At the r2SCAN+rVV10 level, the •Si≡O3 defect near the SiO2/Si(001) interface (3.1 Å into the amorphous SiO2 from interface 1, total charge 0, reaction: Si-H + H2O → Si-OH + H2) (remark: one path at one site in one model; not checked against measurements) shows a reactant-state energy measured from the neutral passivated site and a gas-phase H2O molecule at infinite separation of -0.62 eV, an energy of the activated complex (ref. charge-neutral passivated site alone and free H2O) of 1.06 eV and an E_final − [E(isolated neutral passivated site) + E(H2O, gas)] of -1.35 eV.